{"formula": "diamond cubic silicon", "sg": "Fd-3m", "case": "Al_Si–Fe_i pair, charge +1, spin 2, about Cs symmetry, nucleus: Si with 3 Si at 2.35 to 2.36 Å, 1 Al at 2.46 Å and 1 Fe at 2.80 Å, 2.8 Å from the atom with the most spin", "xc": "HSE06", "Voronoi atomic spin population ρ [electrons]": 0.020, "integrated s spin density inside the atomic PAW sphere [electrons]": 0.004, "spin-up minus spin-down p occupation in the atom's PAW sphere [electrons]": 0.007, "d-orbital spin population in the atom's PAW sphere [electrons]": 0.001}
{"formula": "quartz (silica)", "sg": "P3_221", "case": "B_Si–Sn_Si pair, charge 0, spin 1/2, about C1 symmetry, nucleus: Si with 4 O at 1.60 to 1.62 Å, 3.44 Å from the atom with the most spin", "xc": "DD-PBE0 on HSE06 geometries", "Voronoi atomic spin population ρ [electrons]": 0.000}
{"formula": "zinc-blende SiGe", "sg": "F-43m", "case": "B_Si–Va_Si pair, an ordered alloy, charge -1, spin 1, about Cs symmetry, nucleus: Si with 4 Ge at 2.40 to 2.41 Å, 6.19 Å from the atom with the most spin, mean of 2 alike", "xc": "r²SCAN on HSE06 geometries", "Voronoi atomic spin population ρ [electrons]": 0.018}
{"formula": "monoclinic hafnium oxide", "case": "Ti_Hf–H_i pair, charge 0, spin 1/2, about C1 symmetry, nucleus: Hf with 7 O at 2.05 to 2.25 Å, 3.4 Å from the atom with the most spin", "xc": "PBEsol on HSE06 geometries", "Voronoi atomic spin population ρ [electrons]": 0.003}
{"formula": "4H-SiC", "sg": "P63mc", "case": "In on Si's site, 4H polytype, charge 0, spin 1/2, on the hexagonal site of Si, about C1 symmetry, nucleus: Si with 4 C at 1.86 to 1.90 Å, 1.86 Å from the atom with the most spin", "xc": "DD-PBE0 on HSE06 geometries", "Voronoi atomic spin population ρ [electrons]": 0.010}
{"formula": "cubic diamond (carbon)", "case": "Va_C–H_i pair, charge -2, spin 1/2, about Cs symmetry, nucleus: C with 4 C at 1.51 to 1.56 Å, 1.51 Å from the atom with the most spin, mean of 2 alike", "xc": "r²SCAN on HSE06 geometries", "Voronoi atomic spin population ρ [electrons]": 0.005}
{"formula": "zinc-blende indium phosphide", "case": "point defect Va_In, charge -1, spin 1, about C2v symmetry, nucleus: P with 3 In at 2.52 to 2.53 Å, 3.99 Å from the atom with the most spin, mean of 2 alike", "xc": "PBEsol on HSE06 geometries", "remark": "a lower, rearranged state exists; the ground state is unsure", "Voronoi atomic spin population ρ [electrons]": 0.079}
{"formula": "hexagonal La2O3", "sg": "P-3m1", "case": "N on O's site, charge 0, spin 1/2, on the O site with 6 La at a mean 2.73 Å, about D3d symmetry, nucleus: La with 6 O at 2.35 to 2.73 Å and 1 N at 2.76 Å, 2.76 Å from the atom with the most spin, mean of 6 alike", "xc": "DD-PBE0 on HSE06 geometries", "Voronoi atomic spin population ρ [electrons]": 0.006}
{"formula": "beta-silicon nitride", "case": "O_N–P_Si pair, charge -1, spin 1/2, on the N site with 3 Si at a mean 1.73 Å, about C1 symmetry, nucleus: Si with 4 N at 1.73 to 1.76 Å, 2.99 Å from the atom with the most spin", "xc": "DD-PBE0 on HSE06 geometries", "remark": "this charge is never the stable one", "Voronoi atomic spin population ρ [electrons]": 0.008}
{"formula": "hafnon (hafnium silicate)", "case": "point defect N_O, charge 0, spin 1/2, about Cs symmetry, nucleus: Si with 3 O at 1.62 Å and 1 N at 1.71 Å, 1.71 Å from the atom with the most spin", "xc": "HSE06", "Voronoi atomic spin population ρ [electrons]": 0.015, "integrated s spin density inside the atomic PAW sphere [electrons]": -0.004, "spin-up minus spin-down p occupation in the atom's PAW sphere [electrons]": -0.005, "d-orbital spin population in the atom's PAW sphere [electrons]": 0.009}